Simulation summary

Task: estimate the PET-OMat-S (machine-learned potential) result for Mg2Pd2Ag9Au3 in No. 38.
Answer: ΔEf -0.20 eV/atom

Q: What does TASK give for the (100) face of MgS in No. 136 (10.2 Å thick layer)?
A: The E_vac − E_VBM is 7.02 eV.

Task: estimate the HSE06 result for the (010) surface of MgRhSi2 in Cmcm (13.4 Å film) (remark: doubtful: it includes the strain energy of another functional's geometry).
Answer: γ_surf 1.27 J m-2

Task: estimate the r2SCAN+D3(BJ) result for a neutral Rb vacancy in RbLuO2 in P63/mmc (32-atom cell, from the pure elements).
Answer: ΔEf 3.25 eV

Q: What does PBEsol give for TiTa2Se4 in C2/m (remark: without LO-TO splitting)?
A: The highest optical phonon frequency at Γ is 275 cm⁻¹.

Q: What does PBEsol give for AlGa5Si6P6 in Cm?
A: The empirical-model Hv is 8.216 GPa, the polycrystalline P-wave velocity is 6.898 km s⁻¹, the speed of sound (shear waves, polycrystal) is 4.031 km s⁻¹ and the ΘD (elastic) is 489.4 K.

Task: estimate the HSE06 result for Cs4BeAs2 in No. 166.
Answer: ρ_calc 3.748 g/cm^3, average nearest-neighbor distance 2.993 Å, unit-cell parameter a 6.223 Å, unit-cell parameter c 27.37 Å and avg. NN distance (As) 2.079 Å

Task: estimate the LDA result for substitutional Al on the Mg site (Al_Mg) in Mg2In9Sn in No. 123 (1/4 substitution).
Answer: D(E) averaged from about 0.4 eV below to about 0.4 eV above EF 0.427 states/eV per atom

Q: What does PET-OMat-S (machine-learned potential) give for a neutral Si-site vacancy (V_Si) (site 5 of 7) in GeSi13 in No. 5 (supercell size: 56 atoms, chemical potential limit: Ge-rich)?
A: The ΔEf is 3.56 eV.

Task: estimate the PBEsol result for substitutional Al on the Ge site (Al_Ge) in inverse Heusler Fe2CoGe (1/8 substitution).
Answer: ΔE_sub -0.43 eV

Q: What does r2SCAN give for Mn substituting for Fe in FeAsO4 in P-1 (1 in 10)?
A: The ΔE_sub is -0.86 eV.

Q: What does r2SCAN+D3(BJ) give for Si substituting for Ga (site 1 of 2) in Cu11Ga3 in Pm (1 in 6)?
A: The ΔE_sub is 0.10 eV.